Calculated properties

According to HSE06 on r²SCAN geometries, an O atom (bonded to 3 In and 1 Ga; 2.95 Å from the defect) at an O vacancy holding one H (charge +1; as H on metal; the missing O was bonded to 1 In and 2 Ga; nearest metals Ga at 1.9 Å, Ga at 2.5 Å, In at 2.6 Å, In at 2.9 Å and Ga at 3.6 Å) in amorphous In-Ga-O with In:Ga = 2:1 (remark: such values missed their lab check; a learned potential made the glass) has a NQCC C_Q for ¹⁷O of 3.94 MHz.